Computed values

SevenNet-0 (machine-learned potential) predicts that AsNbO4 (I4_1/a) has an enthalpy of formation of -1.7 eV atom⁻¹.
GGA-PBEsol gives MgY2GeN4 (I-42m) an enthalpy of formation of -1.0 eV atom⁻¹.
HSE predicts that Sr2Y2CuAgSe6 (Amm2) has an enthalpy of formation of -1.7 eV atom⁻¹.
GGA-PBEsol predicts that MgAu3 (I4/mmm) has an enthalpy of formation of -0.4 eV atom⁻¹.
GGA-PBEsol predicts that BaSrBiSbO6 (Cm) has an enthalpy of formation of -2.1 eV atom⁻¹.
r2SCAN+SOC gives Y4Pt3Pd (P4/mmm) an enthalpy of formation of -1.2 eV atom⁻¹.
GGA-PBEsol gives Sn4S7Te (R3m) an enthalpy of formation of -0.4 eV atom⁻¹.
TPSS gives ordered Al0.8Ga0.2 (I4/m) an enthalpy of formation of 0.0 eV atom⁻¹.